First-principles data

SCAN predicts that YScIrNi in F-43m (remark: doubtful: it includes the strain energy of another functional's geometry) has an enthalpy of formation of -0.8 eV/atom.

Experimentally, Al2S3 (P61) has a formation enthalpy of -172.9 kcal/mol (298 K, combustion microbomb calorimetry). WC predicts that Al2S3 in Cc, no. 9 has an enthalpy of formation of -1.1 eV/atom.

SOGGA11 predicts that W2RuNi in Pmm2, no. 25 has an enthalpy of formation of 0.1 eV/atom.

PBEsol gives YAsTe in P4/nmm, no. 129 an enthalpy of formation of -1.2 eV/atom.

MACE-MPA-0 (machine-learned potential) predicts that Cd4Bi6O13 in Amm2, no. 38 has an enthalpy of formation of -1.3 eV/atom.

PBEsol predicts that WTaRuNi in Pmmm has an enthalpy of formation of -0.1 eV/atom.

MS1 gives KAgPCl6 in C2, no. 5 (remark: doubtful: it includes the strain energy of another functional's geometry) an enthalpy of formation of -0.8 eV/atom.

In experiments on WB (I41/amd), the formation enthalpy is -63 kJ/mol (α, tetragonal Bg α-MoB-type, 298 K). PBEsol gives tetragonal WB an enthalpy of formation of -0.4 eV/atom.

r2SCAN gives ScHfP2 in R-3m, no. 166 an enthalpy of formation of -1.6 eV/atom.

LDA gives Sc2Te3 in R-3, no. 148 (remark: doubtful: it includes the strain energy of another functional's geometry) an enthalpy of formation of -1.2 eV/atom.

rVV10 predicts that Ta2W2Se6TeS in Cm, no. 8 has an enthalpy of formation of -0.6 eV/atom.

PBEsol predicts that Sc2HfPt2 in P-3m1, no. 164 has an enthalpy of formation of -0.9 eV/atom.